DFT results

Be5CdSe6 (P31m), carriers: holes by PBEsol, with HSE06's band energies → acoustic phonons' share of the holes' resistance, to the nearest 5% 5 %, holes' density-of-states mass on HSE06's bands 0.55 mₑ